{"compound": "gas-phase protolysis W((CH3)3CN)2(N(CH3)2)2 + CH3OH → W((CH3)3CN)2(N(CH3)2)(CH3O) + HN(CH3)2", "method": "PBE0-D3(BJ)//ωB97X-D3(BJ)", "remark": "the same calculation in ωB97M-V missed its lab check on activation energies", "298 K activation enthalpy for the singlet channel measured from the separated-reactant asymptote [kJ mol⁻¹]": 1.8}
{"compound": "vapor-phase conversion of Sn(CH3)4 and CH3 into Sn(CH2)(CH3)3 and CH4 by an abstraction mechanism", "method": "r2SCAN-D4//ωB97X-D3(BJ)", "remark": "the same calculation in ωB97M-V missed its lab check on activation energies", "enthalpy of activation at 298 K (doublet pathway, from separated reactants) [kJ mol⁻¹]": 39.7}
{"compound": "the gas-phase protolysis Ta(CH3O)5 + HI → Ta(CH3O)4I + CH3OH", "method": "ωB97M-V//ωB97X-D3(BJ)", "remark": "this method missed its lab check on activation energies; a lower saddle may exist", "298 K activation enthalpy for the singlet channel measured from the separated-reactant asymptote [kJ mol⁻¹]": -17.1}
{"compound": "gas-phase ligand-exchange reaction TiF4 + GeH4 → TiHF3 + GeH3F", "method": "PW6B95-D3(BJ)//ωB97X-D3(BJ)", "remark": "not checked against measurements; the saddle lies below the separated products", "298 K activation enthalpy for the singlet channel measured from the separated-reactant asymptote [kJ mol⁻¹]": 132.7}
{"compound": "the gas-phase protolysis Ta(OH)2F3 + H2O → Ta(OH)3F2 + HF", "method": "CCSD(T)//ωB97X-D3(BJ)", "remark": "the same calculation in ωB97M-V missed its lab check on activation energies; the saddle lies below the separated products; its basis overbinds saddles with such heavy atoms, so the barrier is probably too low", "298 K activation enthalpy for the singlet channel measured from the separated-reactant asymptote [kJ mol⁻¹]": 10.9}
{"compound": "gas-phase ligand exchange Ti(N(CH3)2)3Cp + AlCl3 → Ti(N(CH3)2)3Cl + AlCpCl2", "method": "PW6B95-D3(BJ)//ωB97X-D3(BJ)", "remark": "not checked against measurements; a lower saddle may exist; a far lower saddle may exist", "298 K activation enthalpy for the singlet channel measured from the separated-reactant asymptote [kJ mol⁻¹]": -3.1}
{"compound": "gas-phase silylation reaction NiCl2 + SiH2Cl2 → Ni(SiHCl2)Cl + HCl", "method": "r2SCAN-D4//ωB97X-D3(BJ) (ωB97X-V for some structures)", "remark": "not checked against measurements; the saddle lies below the separated products", "298 K activation enthalpy for the singlet channel measured from the separated-reactant asymptote [kJ mol⁻¹]": 17.6}
{"compound": "gas-phase silylation MoH2(EtCp)2 + SiH4 → MoH2(EtCp)(SiH3) + EtCpH", "system": "EtCpH: 1-ethylcyclopentadiene", "method": "PBE0-D3(BJ)//ωB97X-D3(BJ)", "remark": "not checked against measurements; the saddle lies below the separated products; part of the path wasn't followed, so the barrier may be higher", "298 K activation enthalpy for the singlet channel measured from the separated-reactant asymptote [kJ mol⁻¹]": 149.4}
{"compound": "the gas-phase ligand exchange Mo((CH3)3CN)2(N(CH3)2)2 + SiH2Cl2 → MoH((CH3)3CN)2(N(CH3)2) + SiHCl2N(CH3)2", "method": "ωB97M-V//ωB97X-D3(BJ)", "remark": "not checked against measurements", "298 K activation enthalpy for the singlet channel measured from the separated-reactant asymptote [kJ mol⁻¹]": -6.5}
{"compound": "gas-phase silylation Ni(dmap)2 + Si2H6 → Ni(SiH3)(dmap) + SiH3OCH(CH2N(CH3)2)(CH3)", "system": "dmap: 1-dimethylamino-2-propoxide", "method": "ωB97M-V//ωB97X-D3(BJ)", "remark": "not checked against measurements; spin-contaminated", "298 K activation enthalpy for the singlet channel measured from the separated-reactant asymptote [kJ mol⁻¹]": 59.3}
{"compound": "gas-phase ligand-exchange reaction Sn(CH3)4 + Si2H6 → SnH(CH3)3 + CH3SiH2SiH3", "method": "ωB97M-V//ωB97X-D3(BJ)", "remark": "not checked against measurements", "298 K activation enthalpy for the singlet channel measured from the separated-reactant asymptote [kJ mol⁻¹]": 242.7}
{"compound": "gas-phase ligand-exchange reaction MoF5 + SiH2Cl2 → MoHF4 + SiHCl2F", "method": "PBE0-D3(BJ)//ωB97X-D3(BJ) (ωB97X-V for some structures)", "remark": "not checked against measurements", "enthalpy of activation at 298 K (doublet pathway, from separated reactants) [kJ mol⁻¹]": 32.4}
{"compound": "reaction of Ta(CH3O)2I3 with CH3OH to form Ta(CH3O)3I2 and HI in the gas phase", "method": "ωB97M-V//ωB97X-D3(BJ)", "remark": "this method missed its lab check on activation energies", "298 K activation enthalpy for the singlet channel measured from the separated-reactant asymptote [kJ mol⁻¹]": -7.1}
{"compound": "the gas-phase ligand exchange SnH2(CH3)2 + BH3 → SnH3(CH3) + BH2CH3", "method": "r2SCAN-D4//ωB97X-D3(BJ)", "remark": "not checked against measurements", "298 K activation enthalpy for the singlet channel measured from the separated-reactant asymptote [kJ mol⁻¹]": 16.2}
{"compound": "abstraction Pt(CH3)2(CO)2(g) + Cl(g) → Pt(CH2)(CH3)(CO)2(g) + HCl(g)", "method": "PW6B95-D3(BJ)//ωB97X-D3(BJ)", "remark": "the same calculation in ωB97M-V missed its lab check on activation energies; the saddle lies below the separated products", "enthalpy of activation at 298 K (doublet pathway, from separated reactants) [kJ mol⁻¹]": -38.4}
{"compound": "gas-phase ligand-exchange reaction PtCl2(CO)2 + Ga(CH3)3 → Pt(CH3)Cl(CO)2 + Ga(CH3)2Cl", "method": "ωB97M-V//ωB97X-D3(BJ)", "remark": "not checked against measurements", "298 K activation enthalpy for the singlet channel measured from the separated-reactant asymptote [kJ mol⁻¹]": 29.4}
{"compound": "gas-phase oxidative addition of H2O to Cu(acac) giving CuH(acac)(OH)", "system": "acac: acetylacetonate", "method": "PW6B95-D3(BJ)//ωB97X-D3(BJ)", "remark": "the same calculation in ωB97M-V missed its lab check on activation energies", "298 K activation enthalpy for the singlet channel measured from the separated-reactant asymptote [kJ mol⁻¹]": 105.6}
{"compound": "reaction of Nb(CH3)3Cl2 with N2H4 to form Nb(NH2NH)(CH3)2Cl2 and CH4 in the gas phase", "method": "PW6B95-D3(BJ)//ωB97X-D3(BJ)", "remark": "the same calculation in ωB97M-V missed its lab check on activation energies", "298 K activation enthalpy for the singlet channel measured from the separated-reactant asymptote [kJ mol⁻¹]": 6.9}
{"compound": "gas-phase protolysis Pt(acac)2 + (CH3)2NNH2 → Pt(CH3N(CH3)NH)(acac) + Hacac", "system": "Hacac: acetylacetone (enol), acac: acetylacetonate", "method": "r2SCAN-D4//ωB97X-D3(BJ)", "remark": "the same calculation in ωB97M-V missed its lab check on activation energies; part of the path wasn't followed, so the barrier may be higher", "298 K activation enthalpy for the singlet channel measured from the separated-reactant asymptote [kJ mol⁻¹]": 75.1}
{"compound": "gas-phase protolysis Ru(C2H5)Cp(CO)2 + CH3CH2OH → Ru(CH3CH2O)Cp(CO)2 + C2H6", "method": "ωB97M-V//ωB97X-D3(BJ)", "remark": "this method missed its lab check on activation energies", "298 K activation enthalpy for the singlet channel measured from the separated-reactant asymptote [kJ mol⁻¹]": 207.1}
{"compound": "reaction of Ta(CH3O)Cl4 with CH3OH to form Ta(CH3O)2Cl3 and HCl in the gas phase", "method": "PBE0-D3(BJ)//ωB97X-D3(BJ)", "remark": "the same calculation in ωB97M-V missed its lab check on activation energies", "298 K activation enthalpy for the singlet channel measured from the separated-reactant asymptote [kJ mol⁻¹]": -13.0}
{"compound": "reaction of Rh(CH2CHCH2)3 with CH3SH to form Rh(CH2CHCH2)2(CH3S) and CH3CHCH2 in the gas phase", "method": "PBE0-D3(BJ)//ωB97X-D3(BJ)", "remark": "the same calculation in ωB97M-V missed its lab check on activation energies", "298 K activation enthalpy for the singlet channel measured from the separated-reactant asymptote [kJ mol⁻¹]": 0.7}
{"compound": "gas-phase ligand exchange AlH(CH3)2 + Si(CH3)3(N(CH3)2) → Al(N(CH3)2)(CH3)2 + SiH(CH3)3", "method": "ωB97M-V//ωB97X-D3(BJ)", "remark": "not checked against measurements", "298 K activation enthalpy for the singlet channel measured from the separated-reactant asymptote [kJ mol⁻¹]": -11.8}
{"compound": "reaction of TaH(CH3)2Cl2 with H2 to form TaH2(CH3)Cl2 and CH4 in the gas phase", "method": "ωB97M-V//ωB97X-D3(BJ)", "remark": "this method missed its lab check on activation energies", "298 K activation enthalpy for the singlet channel measured from the separated-reactant asymptote [kJ mol⁻¹]": 92.2}
{"compound": "gas-phase reaction SbH2Et → SbH3 + C2H4", "method": "CCSD(T)//PBE0-D3(BJ)", "remark": "not checked against measurements", "enthalpy of activation, ΔH‡, at T = 298 K for one step [kJ mol⁻¹]": 239.3}
{"compound": "gas-phase ligand-exchange reaction CoCl2 + SiH2I2 → CoClI + SiH2ClI", "method": "PBE0-D3(BJ)//ωB97X-D3(BJ)", "remark": "not checked against measurements", "ΔH‡(298 K) from separated reactants on the quartet surface [kJ mol⁻¹]": 0.2}
{"compound": "reaction of Al(C2H5)2(NH2) with NH3 to form Al(C2H5)(NH2)2 and C2H6 in the gas phase", "method": "PBE0-D3(BJ)//ωB97X-D3(BJ)", "remark": "the same calculation in ωB97M-V missed its lab check on activation energies", "298 K activation enthalpy for the singlet channel measured from the separated-reactant asymptote [kJ mol⁻¹]": 19.8}
{"compound": "reaction of RuO(NH2)F3 with NH3 to form RuO(NH2)2F2 and HF in the gas phase", "method": "CCSD(T)//ωB97X-D3(BJ)", "remark": "the same calculation in ωB97M-V missed its lab check on activation energies; its basis overbinds saddles with such heavy atoms, so the barrier is probably too low", "298 K activation enthalpy for the singlet channel measured from the separated-reactant asymptote [kJ mol⁻¹]": -33.0}
{"compound": "gas-phase ligand-exchange reaction TiH3I + SiH4 → TiH4 + SiH3I", "method": "PBE0-D3(BJ)//ωB97X-D3(BJ)", "remark": "not checked against measurements; the saddle lies below the separated products", "298 K activation enthalpy for the singlet channel measured from the separated-reactant asymptote [kJ mol⁻¹]": 58.6}
{"compound": "gas-phase protolysis SiH3N(CH3)2 + CH3CH(CH3)OH → SiH2(N(CH3)2)(OCH(CH3)2) + H2", "method": "r2SCAN-D4//ωB97X-D3(BJ)", "remark": "the same calculation in ωB97M-V missed its lab check on activation energies", "298 K activation enthalpy for the singlet channel measured from the separated-reactant asymptote [kJ mol⁻¹]": 93.7}
{"compound": "vapor-phase conversion of GaF3 and GeH3 into GaF2 and GeH3F by an abstraction mechanism", "method": "CCSD(T)//ωB97X-D3(BJ)", "remark": "the same calculation in ωB97M-V missed its lab check on activation energies; its basis overbinds saddles with such heavy atoms, so the barrier is probably too low", "enthalpy of activation at 298 K (doublet pathway, from separated reactants) [kJ mol⁻¹]": -3.5}
{"compound": "the gas-phase protolysis MoO(CH3O)Cl3 + CH3OH → MoO(CH3O)2Cl2 + HCl", "method": "r2SCAN-D4//ωB97X-D3(BJ)", "remark": "the same calculation in ωB97M-V missed its lab check on activation energies", "298 K activation enthalpy for the singlet channel measured from the separated-reactant asymptote [kJ mol⁻¹]": -14.8}